DFT results

Within LAK, Au₄KSn₆ in Fddd (crystal structure from r²SCAN, cell edges a, b, c in order of increasing length) is found to have a ρ₀λ product along a (constant mean free path approximation) of 22.2 ×10⁻¹⁶ Ω m², a resistivity–mean free path product for transport along b, constant-λ approximation of 19.5 ×10⁻¹⁶ Ω m², a c-axis ρ₀λ figure of merit in the constant-mean-free-path approximation of 59.6 ×10⁻¹⁶ Ω m² and a ratio λ/⟨σ⟩ of mean free path to direction-averaged conductivity (constant λ) of 26.5 ×10⁻¹⁶ Ω m².

Within HSE06, AuCu3-type Ga₃Sc (remark: not checked against measurements) is found to have a ρ₀ × λ, isotropic constant electron mean free path of 9.30 ×10⁻¹⁶ Ω m².

A15 AlMo₃ in Pm-3n was studied in TASK (remark: not checked against measurements), where its ρ₀ × λ, isotropic constant electron mean free path equals 14.6 ×10⁻¹⁶ Ω m².

Within r2SCAN + SOC, Ge₆Ru₇Sc₄ in Im-3m (r2SCAN-optimized geometry) is found to have a ρ₀ × λ, isotropic constant electron mean free path of 28.6 ×10⁻¹⁶ Ω m².

Ga₈Ir₃Lu₃ in Immm (crystal structure from r²SCAN, cell edges a, b, c in order of increasing length) was studied in HSE06, where its ρ₀λ product along a (constant mean free path approximation) equals 16.0 ×10⁻¹⁶ Ω m², its resistivity–mean free path product for transport along b, constant-λ approximation equals 22.1 ×10⁻¹⁶ Ω m², its c-axis ρ₀λ figure of merit in the constant-mean-free-path approximation equals 37.6 ×10⁻¹⁶ Ω m² and its ratio λ/⟨σ⟩ of mean free path to direction-averaged conductivity (constant λ) equals 22.3 ×10⁻¹⁶ Ω m².

Within LAK, TiP-type AsHf (r2SCAN-optimized geometry) is found to have a ρ₀λ product along a (constant mean free path approximation) of 23.7 ×10⁻¹⁶ Ω m², a c-axis ρ₀λ figure of merit in the constant-mean-free-path approximation of 41.3 ×10⁻¹⁶ Ω m² and a ratio λ/⟨σ⟩ of mean free path to direction-averaged conductivity (constant λ) of 27.6 ×10⁻¹⁶ Ω m².

Within r2SCAN, CaGePt in Pnma (r2SCAN-relaxed structure, b < a < c) is found to have a ρ₀λ product along a (constant mean free path approximation) of 24.4 ×10⁻¹⁶ Ω m², a resistivity–mean free path product for transport along b, constant-λ approximation of 13.8 ×10⁻¹⁶ Ω m², a c-axis ρ₀λ figure of merit in the constant-mean-free-path approximation of 17.1 ×10⁻¹⁶ Ω m² and a ratio λ/⟨σ⟩ of mean free path to direction-averaged conductivity (constant λ) of 17.5 ×10⁻¹⁶ Ω m².

Within HSE06, MgSr in Pm-3m (r2SCAN-optimized geometry) is found to have a ρ₀ × λ, isotropic constant electron mean free path of 14.1 ×10⁻¹⁶ Ω m².

Within PBEsol, Cu3Au-type Ni₃Sn (r2SCAN-optimized geometry) is found to have a ρ₀ × λ, isotropic constant electron mean free path of 32.2 ×10⁻¹⁶ Ω m².

Within LAK, B19 AuCd in Pmma (remark: not checked against measurements) is found to have a ρ₀λ product along a (constant mean free path approximation) of 8.87 ×10⁻¹⁶ Ω m², a resistivity–mean free path product for transport along b, constant-λ approximation of 9.47 ×10⁻¹⁶ Ω m², a c-axis ρ₀λ figure of merit in the constant-mean-free-path approximation of 9.58 ×10⁻¹⁶ Ω m² and a product of bulk resistivity and electron mean free path, averaged over current directions, with constant mean free path of 9.30 ×10⁻¹⁶ Ω m².

BNbRu in Pmma (r2SCAN-relaxed structure, b < c < a) was studied in HSE06, where its ρ₀λ product along a (constant mean free path approximation) equals 27.9 ×10⁻¹⁶ Ω m², its resistivity–mean free path product for transport along b, constant-λ approximation equals 7.73 ×10⁻¹⁶ Ω m², its c-axis ρ₀λ figure of merit in the constant-mean-free-path approximation equals 42.3 ×10⁻¹⁶ Ω m² and its ratio λ/⟨σ⟩ of mean free path to direction-averaged conductivity (constant λ) equals 15.9 ×10⁻¹⁶ Ω m².

GeNi₂Sr in P6₃/mmc was studied in r2SCAN + SOC (remark: not checked against measurements), where its ρ₀λ product along a (constant mean free path approximation) equals 7.59 ×10⁻¹⁶ Ω m², its c-axis ρ₀λ figure of merit in the constant-mean-free-path approximation equals 93.4 ×10⁻¹⁶ Ω m² and its product of bulk resistivity and electron mean free path, averaged over current directions, with constant mean free path equals 10.9 ×10⁻¹⁶ Ω m².